Σ3 (112)[1-10] symmetric tilt CSL boundary in CsCl-type NiAl with Ni substituted by P, A = 0.80 nm² per solute
functional: r²SCAN
remark: not checked against measurements
segregation energy from a substitutional site in bulk NiAl (negative if bound) (most stable site): -0.80 eV